Calculated properties

* InGaZnO4 (amorphous), In atom (neighbours O at 2.02, 2.07, 2.14, 2.18 and 2.28 Å; nearest metal Zn at 3.03 Å; 2.74 Å from the defect) at an O vacancy holding one H (charge 0; as H on metal; the missing O was bonded to 2 In and 1 Ga; nearest metals Ga at 2.1 Å, Ga at 2.3 Å, In at 2.5 Å, In at 2.7 Å and In at 3.4 Å): r²SCAN (remark: not checked against measurements; a learned potential made the glass; it may ionize in a larger cell; this method's Ga and In couplings were 30 to 70% too small in two measured radicals; the isotropic part lacks core polarization; this form is never the stable one in HSE06) isotropic ¹¹⁵In hyperfine coupling 232 MHz, principal ¹¹⁵In hyperfine value (smallest in size) 228 MHz, principal ¹¹⁵In hyperfine value (middle in size) 229 MHz, principal ¹¹⁵In hyperfine value (largest in size) 238 MHz